Computed values

Sc8P3S4O [R-3m], C substituting for P, 1 in 6 by r2SCAN → lattice parameter a 7.234 Å, lattice parameter c 17.97 Å, average of the 6 shortest interatomic distances from the doping site 2.335 Å, lattice volume change on a per-atom basis -2.070 %